First-principles data

With RPBE + defect scattering theory, we obtain for Ni2Al3 in P-3m1 (remark: not checked against measurements) a ρ_0 per at.% of excess Ni, dilute limit, excess accommodated by Ni interstitials of 13.5 uOhm cm and a dilute-limit residual resistivity increase per at.% of excess Al, off-stoichiometry accommodated by Al antisites on the Ni sublattice of 6.55 uOhm cm.